Calculated properties

SrSn$_{2}$Sb (P4/mmm, no. 123), 119Sn Mössbauer resonance by r2SCAN+rVV10 → isomeric shift of Sn referred to CaSnO$_{3}$ or SnO$_{2}$ 2.72 mm/s, quadrupolar splitting for Sn -1.19 mm/s, V$_{zz}$ at the Sn nucleus 12.8 ×10²¹ V/m², η$_{Q}$(Sn) 0.90